Ru4SiGe (Pmn2_1, No. 31) by PET-OMat-S (machine-learned potential) -> transverse speed of sound in a polycrystal 3.092 km/s, elastic Debye temperature 431.6 K